compound, symmetry, case, theory, remark, highest zone-center phonon frequency [cm-1]
AlP, No. 136, -, PET-OMAD-S (machine-learned potential), without LO-TO splitting, 460
TlGeGaF6, No. 143, -, PET-MAD-S 1.6 (machine-learned potential), without LO-TO splitting, 587
HgPb2I4, No. 12, -, r2SCAN meta-GGA, without LO-TO splitting, 114
Ga5N4As, No. 119, -, DFT (PBEsol), without LO-TO splitting, 614
TaNbCo2Si2, No. 115, -0.75% (001) biaxial strain, r2SCAN meta-GGA, without LO-TO splitting, 378
Na2Al2STeSe2, No. 5, -, DFT (PBEsol), without LO-TO splitting, 426
LaScPt2Zn, I-4m2, "+3% biaxial strain in the (001) plane, other dimensions held", HSE06 hybrid DFT, without LO-TO splitting, 220
CaCu2SiS4, No. 121, lattice parameters set to SrCu2SiS4 values, DFT (PBEsol), without LO-TO splitting, 503
WMnNiAl, F-43m, +4.5% shear strain between [001] and [110], DFT (PBEsol), without LO-TO splitting, 357
B2 RuAl, -, -, HSE06 hybrid DFT, without LO-TO splitting, 317
MgCd2Se3, No. 36, -1% (001) biaxial strain, r2SCAN meta-GGA, without LO-TO splitting, 286
W2Rh, No. 227, -, DFT (PBEsol), without LO-TO splitting, 264
MgSeF, No. 12, -, vdW-DF-cx, without LO-TO splitting, 417
MgLa2Al, No. 225, -, r2SCAN meta-GGA, without LO-TO splitting, 201
Nb2C, No. 164, "under uniaxial strain of -3.6% in the [0001] direction, other dimensions fixed", CHGNet 0.3.0 (machine-learned potential), without LO-TO splitting, 361
CdAg2TiS4, No. 82, -, r2SCAN meta-GGA, without LO-TO splitting, 401